Calculated properties

Formula	Case	Theory	Remark	Orientationally averaged static electronic polarizability [Å³]
gaseous RuBr4	name: ruthenium tetrabromide	ωB97M-V without VV10//ωB97X-D3(BJ)	not checked against measurements	20.6
gaseous RuH2(PF3)2	name: dihydridobis(trifluorophosphine)ruthenium	ωB97M-V without VV10//ωB97X-D3(BJ)	not checked against measurements	13.1
gaseous ZnMe(OMe)	name: methoxo(methyl)zinc	ωB97M-V without VV10//ωB97X-D3(BJ)	not checked against measurements	8.21
gaseous W(CO)4(NCMe)	name: (acetonitrile)tetracarbonyltungsten	ωB97M-V without VV10//ωB97X-D3(BJ)	not checked against measurements	23.0
gaseous TiCl3(OH)	name: trichloro(hydroxo)titanium	ωB97M-V without VV10//ωB97X-D3(BJ)	not checked against measurements	12.4
gaseous SiH3(iPr)	name: isopropylsilane	ωB97M-V without VV10//ωB97X-D3(BJ)	not checked against measurements	10.1
gaseous BH3(OH2)	name: aquatrihydridoboron	ωB97M-V without VV10//ωB97X-D3(BJ)	not checked against measurements	4.14
gaseous Si(nPr)Cl3	name: trichloro(propyl)silane	ωB97M-V without VV10//ωB97X-D3(BJ)	not checked against measurements	15.2
gaseous MoO2Br2	name: dibromodioxomolybdenum	ωB97M-V without VV10//ωB97X-D3(BJ)	not checked against measurements	12.9
gaseous Os(OH)	name: hydroxoosmium	ωB97M-V without VV10//ωB97X-D3(BJ)	not checked against measurements	8.61
gaseous FeO(OH)2	name: dihydroxooxoiron	ωB97M-V without VV10//ωB97X-D3(BJ)	not checked against measurements	6.70
gaseous CuCl(vtms)	name: chloro(vinyltrimethylsilane)copper	ωB97M-V without VV10//ωB97X-D3(BJ)	not checked against measurements	18.4
gaseous PdF3	name: palladium trifluoride	ωB97M-V without VV10//ωB97X-D3(BJ)	not checked against measurements	5.66
gaseous Si(NH2)(OMe)3	name: aminotrimethoxysilane	ωB97M-V without VV10//ωB97X-D3(BJ)	not checked against measurements	12.1
gaseous ReF2	name: rhenium difluoride	ωB97M-V without VV10//ωB97X-D3(BJ)	not checked against measurements	5.77
gaseous OsS2	name: osmium disulfide	ωB97M-V without VV10//ωB97X-D3(BJ)	not checked against measurements	13.1